We ran r2SCAN with a full core hole on an O atom (neighbours Ga at 1.84 Å (which has 4 O), Ga at 1.85 Å (4 O), Ga at 2.02 Å (4 O)) in amorphous Ga-Zn oxide (Ga:Zn = 5:1) (defect-free, quenched sample 5, 1 eV broadening, energy scale calibrated to ZnO's measured peak) (remark: such values missed their lab check; a learned potential made the glass) and found that its photon energy at which the O K-edge absorption cross section first reaches 0.25 Mb is 532.66 eV, its spectral centroid E_c of the oxygen K-edge absorption in the range 528 to 548 eV is 538.72 eV, its O K-edge XAS peak position (1st of 3 peaks) is 534.1 eV, its energy of the 2nd of 3 maxima in the oxygen K-edge X-ray absorption spectrum is 536.9 eV and its O K-edge absorption peak energy (3rd of 3 peaks) is 545.3 eV.

We ran DD-PBE0 on HSE06 geometries on a pair made of potassium in an interstitial position and a carbon dopant on an oxygen site in α-quartz silica (P3221, no. 154) (charge 0, spin 1/2, about C1 symmetry, nucleus: C with 3 Si at 1.82 to 1.84 Å, part of the defect and with the most spin) and found that its A_iso(¹³C) is 69.9 MHz, its b(¹³C) (where A∥ = a + 2b) is 69.1 MHz and its net spin within the atom's Voronoi cell is 0.837 electrons.

We ran r2SCAN with HSE06 band edges on Si on P's site in GaAl3P4 (P-43m) (an ordered alloy, in the growth that favours it most, with chemical potentials relative to the elements of 0 eV for Si and -1.05 eV for P) (remark: the defect may not keep this charge in a larger cell; not checked against measurements) and found that its defect formation energy of the +2 charge state for E_F at the valence band edge is 1.88 eV.

When clean hexagonal La2O3(0001) after uptake of 5.8 HBr/nm² (surface unit cell of 1.20 nm²) is calculated with HSE06//r2SCAN+rVV10 (remark: a rebuilt layer, which a real surface needn't reach), the vacuum level shift relative to the unmodified surface, referenced to the electrostatic potential deep in the slab is 1.61 eV.

When a pair made of hydrogen in an interstitial position and a sulfur dopant on an oxygen site in monoclinic gallium oxide (O site with Ga coordination number 3 and average bond distance 1.91 Å, supercell moment 1 μB for charge +2, 0 μB for charge +1) is calculated with DD-r2SCAN (remark: one charge is never the lowest (negative U); the pair isn't bound at some charges; such barriers missed their lab check, and real ones can be far lower), the ΔE_b for electron capture, q = +2 (classical, from potential energy curves along the configuration coordinate) is 2.03 eV and the Marcus activation energy for electron capture by the defect in charge state +2 is 2.16 eV.

When the dissociation of adsorbed N2H4 into adsorbed NH2NH and H on I-precovered Mo(321) (6.3 I atoms per nm²) (1.11 nm² surface supercell) is calculated with rev-vdW-DF2 (remark: the barrier may be too high, as the path starts above the reactants' lowest state), the d_TS(N-H), breaking bond is 1.28 angstrom, the transition-state imaginary-mode wavenumber with immobile slab atoms, sign dropped is 989 1/cm, the transition-state net Bader charge of the adsorbate is -0.29 e and the ΔE_ZPE‡ for the forward reaction is -0.18 eV.

We ran HSE06 on a pair made of a tantalum dopant on a hafnium site and a silicon dopant on a hafnium site in ordered Hf0.5Zr0.5O2 (Pc, no. 7) (polar orthorhombic phase, Hf and Zr in alternate (001) planes, charge 0, spin 1/2, about C1 symmetry, nucleus: O with 2 Zr at 2.08 to 2.13 Å and 1 Ta at 2.14 Å, 2.14 Å from the atom with the most spin) (remark: this charge is never the stable one) and found that its isotropic hyperfine interaction with the oxygen-17 nucleus is 1.19 MHz, its axial component of the ¹⁷O hyperfine tensor, (A∥ − A_iso)/2 is -4.35 MHz, its e²qQ/h for ¹⁷O is 1.00 MHz, its electric field gradient asymmetry parameter is 0.46, its net spin within the atom's Voronoi cell is 0.041 electrons and its spin-up minus spin-down p occupation in the atom's PAW sphere is 0.009 electrons.

We ran r2SCAN+rVV10 on orthorhombic Pca2₁ ZrO2 ((011) film, ε_biax = 0%, homogeneous ferroelectric switching with a tetragonal intermediate structure) and found that its transition-state cell volume normalised by the number of cation sites is 34.06 Å^3 and its calculated band gap (at the transition state) is 4.72 eV.

When the Σ3 (111)[1-10] symmetric tilt CSL boundary in CsCl-type IrAl with Ir substituted by W (A = 0.62 nm² per solute) is calculated with r²SCAN (remark: not checked against measurements; the fracture surfaces are metastable), the surface binding energy of the solute with respect to a substitutional site in bulk IrAl, solute left in place on cleavage, negative for binding is 0.64 eV.

When a cobalt dopant on an indium site in indium gallium zinc oxide (R3m, no. 160) (ordered supercell, q = +1, 1 unpaired e⁻, free carriers excluded as phonon scatterers, 1×10²⁰ defects/cm³, averaged over all directions) is calculated with HSE06 (partly with r2SCAN force constants) + T-matrix and Boltzmann transport (remark: the same calculation in r2SCAN missed its lab check on dopants that give free carriers; the defect's scattering is probably a little low; leaves out scattering by the defect's spin or reorientation; the change in the bonds probably reaches beyond the atoms calculated; the real, disordered material conducts heat much less well), the 200 K lattice thermal conductivity is 35.9 W/(m·K), the 400 K lattice thermal conductivity is 15.7 W/(m·K) and the 600 K lattice thermal conductivity is 10.1 W/(m·K).

We ran r²SCAN on Mn on Zr's site at the coherent twin boundary through the cations on (111) in ZrN (Fm-3m) and found that its magnetic moment of Mn at the site nearest the fault plane is 4.00 μB and its magnetic moment of Mn far from the fault is 4.14 μB.

When a pair made of hydrogen in an interstitial position and a missing indium atom in zincblende indium phosphide (charge state -1, total spin 1/2, point group approx. Cs) is calculated with DD-PBE0 on HSE06 geometries, the total spin-up minus spin-down population of the H atoms is 0.01 electrons, the total spin-up minus spin-down population of the In atoms is 0.04 electrons and the total spin-up minus spin-down population of the P atoms is 0.94 electrons.